Simulation summary

hawleyite (CdS) (+2% strain applied along the [110] axis) was studied in Stillinger-Weber (force field), where its strain energy Es equals 3.149 meV per atom and its uniaxial stress (tension positive) equals 2.016 GPa. WNbSSe3 [P3m1, No. 156] (8 GPa) was studied in r²SCAN+D3(BJ), where its ΔV/V equals -10.66 %. Zn2Si [Immm, No. 71] was studied in DFT-r2SCAN, where its density of states N(E) averaged over approximately EF ± 0.2 eV equals 0.304 states/eV per atom, its direction-averaged Drude plasma frequency equals 10.89 eV and its directionally averaged resistivity–mean free path product equals 6.528 10⁻¹⁶ Ω m². Within PET-MAD-S 1.6 (machine-learned potential), CaSrS2 [R-3m, No. 166] is found to have a wavenumber of the lowest-lying optical phonon at the Brillouin zone centre (negative if imaginary) of 126.0 1/cm. Within PET-OMat-S (machine-learned potential), ZnAgVO4 [I-4] is found to have a wavenumber of the lowest-lying optical phonon at the Brillouin zone centre (negative if imaginary) of 43.68 1/cm. Within PBEsol+DMFT, MgNiY2 [P4/mmm, No. 123] is found to have a maximum long-time d-shell magnetic moment in the paramagnetic phase of 0.074 μ_B, a largest instantaneous d-electron local moment of 1.026 μ_B and a quasiparticle mass renormalisation of 1.096. Within DFT-r2SCAN, Co4NiPtGa6 [I4/mmm] is found to have a calculated band gap of 0.00 eV. Au2CuTa4 [Cmmm, No. 65] was studied in DFT-r2SCAN, where its V/N equals 16.8 A^3/atom.